DFT results

With r²SCAN, we obtain for Ga on As's site near the interface of Al2O3 on cation-terminated In0.5Ga0.5As(001) (8.0 Å into the In0.5Ga0.5As from interface 1, the upper cation-terminated (001) face of In0.5Ga0.5As against Al2O3, at a site bonded to 2 Ga + 2 In, Fermi level at the VBM of In0.5Ga0.5As, against α-Ga and grey As) (remark: one site in one model; not checked against measurements) an E_form(q = +1) of 2.35 eV, an E_form(q = 0) of 2.14 eV, an E_form(q = -1) of 2.36 eV and an E_form(q = -2) of 2.95 eV.

Calculations on an ordered monolayer of the amine C4H11N (R-NH2 → RNH2*, R = butyl) on bare (10-10)-oriented ruthenium surface (areal density 4.36 nm⁻², 1-molecule supercell) with optB88-vdW on rev-vdW-DF2 geometries (remark: not checked against measurements; noisy by about 0.05 eV) yield a substrate work function before coating of 5.04 eV.

Calculations on the band of the rock of CH3 bonded to Si (mixed with the antisymmetric Si-C stretch of CH3 bonded to Si; bend of OH bonded to two Hf; the 2nd highest in wavenumber of 3 such; 2 modes per cell) at the reacting site after the step O-H* + SiMe3(NMe2) → O-SiMe3* + HNMe2 on HfO2 (amorphous, surface OH: 6.7 nm⁻²) (slab model with a cell area of 1.2 nm²) with r²SCAN+rVV10 (remark: such values missed their lab check in r2SCAN+rVV10; one small patch, and a learned potential made the glass; the product may have lower forms) yield an intensity-weighted mean harmonic frequency of 742 cm⁻¹ and a harmonic band position after H → D exchange of 601 cm⁻¹.

Calculations on a near-interface Ge dangling-bond defect backed by one Ge and two Si at SiO2 on relaxed Si0.5Ge0.5(001) (1.4 Å into the Si0.5Ge0.5 from interface 1, total charge 0, reaction: Ge• + H2O → Ge-OH + H) with r²SCAN + transition-state theory with a kT/h prefactor (remark: one path at one site in one model; the released atom ends up bonded, not free; more than one step, with one saddle converged; not checked against measurements) yield a log10 of the ZPE-corrected forward rate constant in s⁻¹ at 125 °C of -4.1, a log10 of the ZPE-corrected forward rate constant in s⁻¹ at 400 °C of 3.1, a log10 kr (s⁻¹, ZPE-corrected, T = 125 °C) of 3.6 and a log10 kr (s⁻¹, ZPE-corrected, T = 400 °C) of 7.6.

With GGA-PBEsol, we obtain for a lone Ag atom adsorbed on Pt(111) with both in-plane lattice constants expanded by 3% (remark: not checked against measurements) an Ed (hopping, easiest direction) of 0.154 eV.

With HSE06 ΔSCF on r²SCAN+rVV10 geometries, we obtain for a Xe atom (no bond to the surface) of reacted XeF2 (split into Xe (with no bond to the surface) and 2 × F (on Ti)) on (001)-oriented anatase TiO2 after surface hydroxylation (4.7 × 10¹⁴ terminal OH groups/cm²) (at a coverage of 0.78/nm²) (remark: not checked against measurements; the real surface's full reconstruction is left out; other products may be lower) a Xe 3d5/2 binding energy shift relative to Xe bonded to 2 F in gas-phase XeF2 of -4.72 eV.

Calculations on HCOOH* dissociation to COOH* + H* on PF3/Mo(110) with 3.6 PF3 species/nm² (periodic surface cell of 1.12 square nanometres) with optB88-vdW//rev-vdW-DF2 (remark: the same calculation in rev-vdW-DF2 missed its lab check on clean surfaces' barriers) yield a forward activation barrier from the adsorbed reactant of 0.51 eV, a reverse activation barrier from the separately adsorbed products of 0.88 eV and a transition-state destabilization relative to the clean surface, both energies referenced to the gas (positive = less stable) of -0.15 eV.

With r²SCAN ΔSCF, we obtain for a Ga atom (with a share of the trapped electrons; neighbours O at 1.89, 1.91 and 1.92 Å; nearest metal Ga at 2.55 Å; 1.58 Å from the defect) at an O vacancy holding one H (charge -1; as H on metal; the missing O was bonded to 3 Ga; nearest metals Ga at 1.6 Å, Ga at 1.7 Å, Ga at 2.2 Å, Zn at 3.3 Å and Ga at 3.5 Å) in a-Ga-Zn-O (cation ratio Ga:Zn = 2:1) (remark: not checked against measurements; a learned potential made the glass; metals trap two of the electrons; without the cell's charged background, about 0.2 eV higher per unit of positive charge) a Ga 2p XPS binding energy shift vs. the mean over Ga atoms in the defect-free film of -0.43 eV.

Calculations on an In atom (bonded to 4 O at 2.00 to 2.17 Å) in amorphous phase of In-Ga-Zn-O with 3:2:1 cation stoichiometry (defect-free quenched configuration #8) with LAK on r²SCAN geometries (remark: such values missed their lab check, which had only other elements; a learned potential made the glass) yield a ¹¹⁵In NQCC (C_Q) of -432 MHz.

With HSE, we obtain for H interstitial in amorphous In-Al-Zn-O (In:Al:Zn = 3:1:2) (6-site average, local environment 1 In + 1 Zn) (remark: a learned potential made the glass; not checked against measurements; in r2SCAN it would probably ionise first at some sites) a min. hopping barrier (single hop), H moving among metals, charge state -1 of 0.65 eV.

Calculations on randomly distributed substitutional Si on Cr sites in Cr3Si [Pm-3n] (defect site fraction 6.2/100 overall, 8% on Cr sites, FM initial guess, static ions, mean over x, y and z) with LDA + Kubo-Greenwood on PBEsol geometries yield a single-spin-channel residual resistivity ρ0 (spin parallel to the initial magnetisation) of 150 μΩ·cm and a spin-down residual resistivity (spin antiparallel to the initial moments) of 150 μΩ·cm.

Calculations on the reaction Cu(acac)2(g) + HCHO(g) → Cu(s) + 2 CH3CCH(g) + 2 CH2CO(g) + CO(g) + 2 H2O(g) (acac: acetylacetonate) with optB88-vdW//rev-vdW-DF2 (remark: this method missed its lab check, putting depositions too far uphill) yield an electronic energy change of the reaction, ΔE of 5.95 eV, a ΔrG at 200 °C, pi = 1 bar for every gas of 1.56 eV, a ΔrG at 300 °C, pi = 1 bar for every gas of 0.74 eV and a ΔrG at 400 °C, pi = 1 bar for every gas of -0.08 eV.

Calculations on a surface O atom (bonded to H and Zn, and to Sn of the adsorbate; donating an H bond to O; 0.5 Å above the adsorbate-free surface's top heavy atom) beside the adsorbed product of the step O-Sn(NMe2)3* + H2O → O-Sn(NMe2)2(OH)* + HNMe2 (earlier: Sn(NMe2)4 binds at O-H and loses NMe2 as HNMe2) on hydroxylated (0001) surface of wurtzite ZnO with 5.6 bridging OH groups per nm² (at a coverage of 0.92/nm²) with r²SCAN ΔSCF on r²SCAN+rVV10 geometries (remark: its lab check passed, but had no case like this; the slab has an unscreened polarization field; the product may have lower forms) yield a core-hole screening contribution to the O 1s BE shift relative to the substrate signal of 0.86 eV.

With DD-RSH-CAM, we obtain for a substitutional P impurity at the O site in tetragonal PbTiO3 (Wyckoff position 2c, coordinated by 2 Ti at an average distance of 1.97 Å) (remark: an unsure finite-size correction; a charge may not be stable; this method missed its lab check) a (+6/+7) CTL above the VBM of 1.88 eV and a (+6/+7) CTL below the CBM of 1.98 eV.

Calculations on an O atom (bonded to 3 In; 3.81 Å from the defect) at an O vacancy holding one H (charge +1; as H on metal; the missing O was bonded to 3 In and 1 Zn; nearest metals In at 1.8 Å, In at 2.0 Å, Zn at 2.2 Å, In at 2.4 Å and In at 3.4 Å) in amorphous In-Zn oxide (In:Zn = 5:1) with LAK on r²SCAN geometries (remark: such values missed their lab check; a learned potential made the glass; includes a lasting rearrangement of the glass) yield a C_Q(¹⁷O) of 5.03 MHz.

With r²SCAN with HSE06 band edges, we obtain for a substitutional Rh impurity at the Si site in zinc-blende GeSi (remark: unreliable, as a larger cell changes the relaxation energy greatly) a Franck–Condon shift for electron capture at charge +1 of 0.14 eV.